First-principles data

| Formula | Symmetry | Theory | Remark | Result |
|---|---|---|---|---|
| DyFe3(BO3)4 | P3_121, No. 152 | r2SCAN+U | - | stiffness matrix element C11 322 GPa; stiffness matrix element C12 148 GPa; stiffness matrix element C13 99.7 GPa; stiffness matrix element C33 211 GPa; stiffness matrix element C44 57.9 GPa; stiffness matrix element C14 21.7 GPa |
| MgCd3Se4 | P-43m | r2SCAN+rVV10 | - | stiffness matrix element C11 64.0 GPa; stiffness matrix element C12 47.5 GPa; stiffness matrix element C44 22.3 GPa |
| Zr3Ni2In3 | P-62m, No. 189 | r²SCAN | - | stiffness matrix element C11 195 GPa; stiffness matrix element C12 84.0 GPa; stiffness matrix element C13 94.2 GPa; stiffness matrix element C33 149 GPa; stiffness matrix element C44 72.6 GPa |
| Ca2MnCrO6 | P-1, No. 2 | r2SCAN+U | - | stiffness matrix element C24 0.8 GPa; stiffness matrix element C25 1.6 GPa; stiffness matrix element C26 0.7 GPa; stiffness matrix element C34 4.4 GPa; stiffness matrix element C35 -5.7 GPa; stiffness matrix element C36 10.2 GPa |
| BaMg3Pt2 | C2/m, No. 12 | r²SCAN | - | stiffness matrix element C46 -1.1 GPa |
| NbMoPt6 | Pmm2, No. 25 | r²SCAN | - | stiffness matrix element C11 449 GPa; stiffness matrix element C12 176 GPa; stiffness matrix element C13 205 GPa; stiffness matrix element C22 481 GPa; stiffness matrix element C23 194 GPa; stiffness matrix element C33 443 GPa |
| Y2MgHfO6 | P2_1/c, No. 14 | r²SCAN | - | stiffness matrix element C44 108 GPa; stiffness matrix element C55 81.5 GPa; stiffness matrix element C66 81.6 GPa; stiffness matrix element C15 -3.0 GPa; stiffness matrix element C25 9.7 GPa; stiffness matrix element C35 -14.4 GPa |
| BaTeS2 | Imm2, No. 44 | r2SCAN+rVV10 | - | stiffness matrix element C44 20.6 GPa; stiffness matrix element C55 18.9 GPa; stiffness matrix element C66 8.7 GPa |
| NdEuCuS3 | Pnma | r²SCAN | - | stiffness matrix element C44 46.5 GPa; stiffness matrix element C55 47.3 GPa; stiffness matrix element C66 35.2 GPa |
| Ca2Ni9Ga | Cmmm | r²SCAN | - | stiffness matrix element C44 59.2 GPa; stiffness matrix element C55 79.1 GPa; stiffness matrix element C66 58.8 GPa |
| C10H14Cl2MnN2O2 | P-1 | r2SCAN+rVV10 | - | stiffness matrix element C44 5.3 GPa; stiffness matrix element C55 8.6 GPa; stiffness matrix element C66 6.5 GPa; stiffness matrix element C14 0.9 GPa; stiffness matrix element C15 -2.6 GPa; stiffness matrix element C16 0.5 GPa |
| BaCuIn4 | Cmcm, No. 63 | r²SCAN | - | stiffness matrix element C44 21.5 GPa; stiffness matrix element C55 37.6 GPa; stiffness matrix element C66 23.6 GPa |
| SrMgGa2Al | I-4m2, No. 119 | r²SCAN | - | stiffness matrix element C11 107 GPa; stiffness matrix element C12 28.6 GPa; stiffness matrix element C13 25.7 GPa; stiffness matrix element C33 114 GPa; stiffness matrix element C44 53.4 GPa; stiffness matrix element C66 41.8 GPa |
| PdTeI2 | P-1, No. 2 | r2SCAN+rVV10 | - | stiffness matrix element C45 0.0 GPa; stiffness matrix element C46 3.8 GPa; stiffness matrix element C56 -4.7 GPa |
| Ca3MoN3 | P6_3/m, No. 176 | r²SCAN | - | stiffness matrix element C11 68.2 GPa; stiffness matrix element C12 40.6 GPa; stiffness matrix element C13 29.1 GPa; stiffness matrix element C33 135 GPa; stiffness matrix element C44 43.3 GPa |
| Sr4SbNTe | Cmcm, No. 63 | r2SCAN+rVV10 | - | stiffness matrix element C44 21.2 GPa; stiffness matrix element C55 40.2 GPa; stiffness matrix element C66 20.9 GPa |
| Y6As2P3Te | C2/m, No. 12 | r²SCAN | - | stiffness matrix element C46 -9.0 GPa |
| Pt2InGa | Pmmn | r²SCAN | elastically unstable | stiffness matrix element C11 178 GPa; stiffness matrix element C12 107 GPa; stiffness matrix element C13 126 GPa; stiffness matrix element C22 308 GPa; stiffness matrix element C23 96.4 GPa; stiffness matrix element C33 145 GPa |
| LaScNi2Al4 | Amm2, No. 38 | r²SCAN | - | stiffness matrix element C11 156 GPa; stiffness matrix element C12 80.9 GPa; stiffness matrix element C13 61.5 GPa; stiffness matrix element C22 169 GPa; stiffness matrix element C23 64.8 GPa; stiffness matrix element C33 80.4 GPa |
| Sc2TiPt3 | Immm, No. 71 | r²SCAN | - | stiffness matrix element C11 194 GPa; stiffness matrix element C12 125 GPa; stiffness matrix element C13 116 GPa; stiffness matrix element C22 233 GPa; stiffness matrix element C23 141 GPa; stiffness matrix element C33 228 GPa |
| SrBi2Mo4O16 | C2/c, No. 15 | r²SCAN | - | stiffness matrix element C11 97.5 GPa; stiffness matrix element C12 38.3 GPa; stiffness matrix element C13 23.9 GPa; stiffness matrix element C22 111 GPa; stiffness matrix element C23 29.5 GPa; stiffness matrix element C33 67.7 GPa |
| CaPdCuP2 | I-4m2, No. 119 | r²SCAN | - | stiffness matrix element C11 185 GPa; stiffness matrix element C12 54.8 GPa; stiffness matrix element C13 83.0 GPa; stiffness matrix element C33 197 GPa; stiffness matrix element C44 66.6 GPa; stiffness matrix element C66 32.8 GPa |
| Ti5Ru6Sn | Immm, No. 71 | r²SCAN | - | stiffness matrix element C44 103 GPa; stiffness matrix element C55 147 GPa; stiffness matrix element C66 105 GPa |
| Ti5Ru4Ga | P4/mmm, No. 123 | r²SCAN | - | stiffness matrix element C11 375 GPa; stiffness matrix element C12 113 GPa; stiffness matrix element C13 142 GPa; stiffness matrix element C33 277 GPa; stiffness matrix element C44 97.6 GPa; stiffness matrix element C66 97.7 GPa |
| CuNb2Se4S2 | C2/m, No. 12 | r2SCAN+rVV10 | - | stiffness matrix element C11 39.2 GPa; stiffness matrix element C12 11.8 GPa; stiffness matrix element C13 21.7 GPa; stiffness matrix element C22 163 GPa; stiffness matrix element C23 26.8 GPa; stiffness matrix element C33 127 GPa |
| Sr3Mg2Zn4 | C2/m | r²SCAN | - | stiffness matrix element C46 -3.0 GPa |
| BaCaLa2Se4 | P2/m | r2SCAN+rVV10 | - | stiffness matrix element C11 102 GPa; stiffness matrix element C12 31.5 GPa; stiffness matrix element C13 46.4 GPa; stiffness matrix element C22 100 GPa; stiffness matrix element C23 45.6 GPa; stiffness matrix element C33 85.3 GPa |
| C5H8N2 | P2_1/c, No. 14 | r2SCAN+rVV10 | - | stiffness matrix element C44 7.4 GPa; stiffness matrix element C55 7.6 GPa; stiffness matrix element C66 6.5 GPa; stiffness matrix element C15 -0.7 GPa; stiffness matrix element C25 -0.8 GPa; stiffness matrix element C35 -4.6 GPa |
| ZrNiPtIn | F-43m, No. 216 | r²SCAN | - | stiffness matrix element C11 187 GPa; stiffness matrix element C12 152 GPa; stiffness matrix element C44 58.8 GPa |
| Ca2Ir2InSn3 | Cm | r²SCAN | - | stiffness matrix element C44 73.6 GPa; stiffness matrix element C55 44.7 GPa; stiffness matrix element C66 36.2 GPa; stiffness matrix element C15 0.8 GPa; stiffness matrix element C25 1.0 GPa; stiffness matrix element C35 0.3 GPa |
| Heusler Ba2HgSn | - | r²SCAN | - | stiffness matrix element C11 51.0 GPa; stiffness matrix element C12 16.3 GPa; stiffness matrix element C44 19.9 GPa |
| RbCrCl3 | C2/c, No. 15 | r2SCAN+U+rVV10 | - | stiffness matrix element C44 2.7 GPa; stiffness matrix element C55 7.1 GPa; stiffness matrix element C66 11.2 GPa; stiffness matrix element C15 -1.3 GPa; stiffness matrix element C25 1.2 GPa; stiffness matrix element C35 6.9 GPa |